Relaxed structures from a DFT study of Al(CH3) adsorbed on Al/Rh-terminated RhAl(110) precovered with 6.9 Al(CH3) per nm²

They can include metastable forms and reference structures, such as a clean host or a free molecule. Learned potentials proposed many of the starting structures, and made any amorphous part.

A slab (Al40C8H24Rh32), relaxed in rev-vdW-DF2 with the first 32 atoms held:
104
Lattice="10.3569 0 0 -3.4523 9.7646 0 0 0 25" pbc="T T F"
Rh 0.863 1.221 6
Al 3.452 1.221 6
Rh 6.042 1.221 6
Al 8.631 1.221 6
Al 0 3.662 6
Rh 2.589 3.662 6
Al 5.178 3.662 6
Rh 7.768 3.662 6
Rh -0.863 6.103 6
Al 1.726 6.103 6
Rh 4.315 6.103 6
Al 6.905 6.103 6
Al -1.726 8.544 6
Rh 0.863 8.544 6
Al 3.452 8.544 6
Rh 6.042 8.544 6
Al 0 0 8.114
Rh 2.589 0 8.114
Al 5.178 0 8.114
Rh 7.768 0 8.114
Rh -0.863 2.441 8.114
Al 1.726 2.441 8.114
Rh 4.315 2.441 8.114
Al 6.905 2.441 8.114
Al -1.726 4.882 8.114
Rh 0.863 4.882 8.114
Al 3.452 4.882 8.114
Rh 6.042 4.882 8.114
Rh -2.589 7.324 8.114
Al 0 7.324 8.114
Rh 2.589 7.324 8.114
Al 5.179 7.324 8.114
Rh 0.863 1.22 10.241
Al 3.451 1.222 10.219
Rh 6.041 1.22 10.241
Al 8.632 1.22 10.219
Al -0.001 3.663 10.219
Rh 2.589 3.662 10.241
Al 5.18 3.661 10.219
Rh 7.768 3.662 10.241
Rh -0.863 6.103 10.241
Al 1.727 6.102 10.219
Rh 4.315 6.103 10.241
Al 6.903 6.104 10.219
Al -1.725 8.543 10.219
Rh 0.863 8.544 10.241
Al 3.451 8.545 10.219
Rh 6.041 8.544 10.241
Al 5.158 0.014 12.308
Al 6.925 2.427 12.307
Al 1.706 2.455 12.308
Al 3.472 4.868 12.307
Al 8.611 4.896 12.308
Al 0.02 7.309 12.307
Al 5.159 7.337 12.308
Al -3.432 9.75 12.307
Rh 2.589 0 12.441
Rh 7.767 0 12.441
Rh -0.863 2.441 12.441
Rh 4.315 2.441 12.441
Rh 0.863 4.882 12.441
Rh 6.042 4.882 12.441
Rh -2.589 7.323 12.441
Rh 2.589 7.323 12.441
Al 8.794 1.105 14.366
Al 3.29 1.335 14.367
Al 5.342 3.546 14.366
Al -0.163 3.776 14.367
Al 1.889 5.987 14.366
Al 6.742 6.218 14.366
Al -1.563 8.428 14.366
Al 3.289 8.659 14.367
C 9.188 0.824 16.285
C 2.895 1.611 16.286
C 5.735 3.264 16.285
C -0.557 4.053 16.286
C 2.283 5.706 16.285
C 6.348 6.494 16.286
C -1.169 8.146 16.285
C 2.895 8.935 16.286
H -0.172 1.206 16.548
H 1.902 1.22 16.549
H 5.708 2.195 16.544
H 2.923 2.679 16.549
H 8.801 3.671 16.546
H 2.247 4.638 16.547
H 3.281 6.088 16.547
H 5.354 6.102 16.549
H -1.196 7.077 16.543
H 6.374 7.562 16.549
H 1.897 8.552 16.546
H 5.699 9.521 16.547
H 6.384 0.237 16.551
H 6.728 3.655 16.551
H -0.52 5.119 16.552
H -0.176 8.538 16.551
H 3.623 1.102 16.937
H 8.465 1.339 16.937
H 0.164 3.534 16.937
H 5.006 3.771 16.937
H 7.077 5.986 16.936
H 1.56 6.221 16.937
H 3.617 8.418 16.936
H -1.899 8.652 16.937

A slab (Al40C8H24Rh32), relaxed in rev-vdW-DF2 with the first 32 atoms held:
104
Lattice="10.3569 0 0 -3.4523 9.7646 0 0 0 25" pbc="T T F"
Rh 0.863 1.221 6
Al 3.452 1.221 6
Rh 6.042 1.221 6
Al 8.631 1.221 6
Al 0 3.662 6
Rh 2.589 3.662 6
Al 5.178 3.662 6
Rh 7.768 3.662 6
Rh -0.863 6.103 6
Al 1.726 6.103 6
Rh 4.315 6.103 6
Al 6.905 6.103 6
Al -1.726 8.544 6
Rh 0.863 8.544 6
Al 3.452 8.544 6
Rh 6.042 8.544 6
Al 0 0 8.114
Rh 2.589 0 8.114
Al 5.178 0 8.114
Rh 7.768 0 8.114
Rh -0.863 2.441 8.114
Al 1.726 2.441 8.114
Rh 4.315 2.441 8.114
Al 6.905 2.441 8.114
Al -1.726 4.882 8.114
Rh 0.863 4.882 8.114
Al 3.452 4.882 8.114
Rh 6.042 4.882 8.114
Rh -2.589 7.324 8.114
Al 0 7.324 8.114
Rh 2.589 7.324 8.114
Al 5.179 7.324 8.114
Rh 0.863 1.221 10.241
Al 3.451 1.222 10.219
Rh 6.042 1.221 10.241
Al 8.632 1.22 10.219
Al -0.001 3.663 10.219
Rh 2.589 3.662 10.241
Al 5.18 3.661 10.219
Rh 7.768 3.662 10.241
Rh -0.863 6.103 10.241
Al 1.727 6.102 10.219
Rh 4.315 6.103 10.241
Al 6.903 6.104 10.219
Al -1.725 8.543 10.219
Rh 0.863 8.544 10.241
Al 3.451 8.545 10.219
Rh 6.041 8.544 10.241
Al 5.158 0.014 12.307
Al 6.924 2.427 12.307
Al 1.706 2.455 12.307
Al 3.472 4.868 12.307
Al 8.611 4.896 12.307
Al 0.02 7.309 12.307
Al 5.158 7.338 12.307
Al -3.432 9.751 12.307
Rh 2.589 0 12.44
Rh 7.767 0 12.441
Rh -0.863 2.441 12.441
Rh 4.315 2.441 12.441
Rh 0.863 4.882 12.441
Rh 6.042 4.882 12.441
Rh -2.589 7.324 12.441
Rh 2.589 7.323 12.441
Al 8.793 1.106 14.366
Al 3.288 1.336 14.366
Al 5.341 3.547 14.366
Al -0.163 3.777 14.366
Al 1.888 5.988 14.366
Al 6.741 6.218 14.366
Al -1.563 8.429 14.366
Al 3.289 8.66 14.366
C 9.187 0.826 16.285
C 2.891 1.616 16.284
C 5.733 3.268 16.285
C -0.56 4.057 16.284
C 2.282 5.709 16.285
C 6.346 6.498 16.285
C -1.168 8.15 16.284
C 2.892 8.94 16.284
H 6.374 0.244 16.544
H -0.175 1.215 16.548
H 1.894 1.231 16.544
H 5.699 2.201 16.548
H 2.925 2.683 16.546
H 6.729 3.653 16.548
H 8.802 3.667 16.545
H 2.253 4.641 16.546
H -0.532 5.125 16.544
H 3.276 6.099 16.549
H 5.349 6.113 16.545
H -1.202 7.082 16.546
H 6.38 7.566 16.547
H -0.171 8.534 16.545
H 1.897 8.552 16.545
H 5.706 9.522 16.545
H 3.615 1.101 16.936
H 8.46 1.336 16.936
H 0.166 3.548 16.937
H 5.008 3.783 16.935
H 7.07 5.984 16.936
H 1.555 6.22 16.935
H 3.618 8.431 16.937
H -1.891 8.664 16.936
